First-principles data

Q: What does r2SCAN give for Mg2Cd3S3Se2 [R3m]?
A: The formation energy is -1.11 eV per atom.

Task: estimate the r2SCAN result for AgCu2SbTe4 [No. 121].
Answer: volume 29.5 Å³ per atom

Task: estimate the r2SCAN result for Sc4Pt4Bi3Sb [P-43m].
Answer: shear modulus (Hill average) 50.21 GPa, Young's modulus (Hill average) 131.1 GPa, highest zone-centre vibration of the computed cell 238.4 cm⁻¹, energy of mixing from ScPtSb and ScPtBi in the F-43m structure 1.103 meV/atom, Poisson's ratio (Hill average) 0.306 and longitudinal speed of sound in a polycrystal 4.129 km/s

Task: estimate the LDA result for In2Al2AsN3 [No. 156].
Answer: volume 15.1 Å³ per atom

Task: estimate the r2SCAN result for ordered BaS0.25Se0.75 [No. 166] (remark: without LO-TO splitting).
Answer: highest zone-center phonon 213 cm⁻¹

Q: What does r2SCAN give for Ca6Mg3AgAu2 [No. 65]?
A: The longitudinal speed of sound in a polycrystal is 3.665 km/s, the transverse speed of sound in a polycrystal is 1.994 km/s and the elastic Debye temperature is 219.7 K.

Q: What does PBEsol give for Cs2SeF2Br3Cl [No. 42] (remark: doubtful)?
A: The hole mass (harmonic mean over directions) is 1.727 m_e.

Task: estimate the BEEF-vdW result for BaGa [R-3m] (remark: without LO-TO splitting).
Answer: highest zone-center phonon 188 cm⁻¹

Task: estimate the MACE-MPA-0 (machine-learned potential) result for Li2TiSe3 [No. 44].
Answer: volume 26.3 Å³ per atom

Task: estimate the PET-OMat-S (machine-learned potential) result for VCrNi10 [No. 12].
Answer: formation energy -0.09 eV per atom

Q: What does PET-OMat-S (machine-learned potential) give for SrNiZnAl2 [I4mm] (on the lattice of SrPtZnAl2) (remark: without LO-TO splitting)?
A: The highest zone-center phonon is 260 cm⁻¹.

Q: What does r²SCAN+D3(BJ) give for Sc2SiGeTe6 [No. 146]?
A: The density is 5.171 g/cm³, the mean distance to the nearest neighbour is 2.583 Å, the lattice constant a is 7.048 Å, the lattice constant c is 21.41 Å and the mean distance from the Te site to its first shell of neighbours is 2.545 Å.